Computed values

## Mo2O2ICl7 (P1), at 1 GPa
r2SCAN+rVV10 results
atomic volume: 22.8 Å^3/atom

## KTlCa2Br6 (R3)
HSE06 results
atomic volume: 35.8 Å^3/atom